MgCuSTe (#123) | HSE12s | computed VBM–CBM gap 0.00 eV
MnCoAl4O8 (F-43m) | r²SCAN+rVV10 (remark: not the ground state) | ΔHf -2.87 eV per atom
LaPtGe2 (Cmcm) | PBEsol | electronic density of states near the Fermi level (within about 0.2 eV) 0.367 states/eV per atom
CoCu2In4 (R-3m) | PBEsol | magnetization M 0.11 μB per atom
alpha-KrF₂, at 0.5 GPa | PET-MAD-S 1.6+D3(BJ) (machine-learned potential) | volume 19.0 Å³ per atom
MoS₃ (#60) | HSE06 | computed VBM–CBM gap 1.64 eV
TaV₂Ge₂ (#127), uniaxially strained by +2% along [100] | LDA | electronic density of states near the Fermi level (within about 0.2 eV) 0.780 states/eV per atom | E(ε) − E(0) -0.455 meV/atom | σ_uniaxial (tensile > 0) 1.838 GPa
Hf₄NbC₄ (#87) | PBEsol+DMFT | largest local d moment surviving at long times in the paramagnet 0.164 μB | maximum instantaneous local moment of a d shell 1.694 μB | mass enhancement m*/m 1.065
C₁₀H₁₂P₂ (#2) | PET-OMat-S+D3(BJ) (machine-learned potential) (remark: doubtful: it relaxed to a cell whose proportions differ from the given one's by over 8%) | lowest zone-center optical phonon frequency (negative if imaginary) 47.26 cm⁻¹
ordered Ta₀.₅Nb₀.₅N (#44) | r2SCAN | volume 10.8 Å³ per atom
Sr₂TiPtO₆ (#87) | PBEsol (remark: without LO-TO splitting) | highest phonon wavenumber at q = 0 (without LO–TO splitting) 797 cm⁻¹
C54 TiSi₂ | SCAN | electronic density of states near the Fermi level (within about 0.2 eV) 0.347 states/eV per atom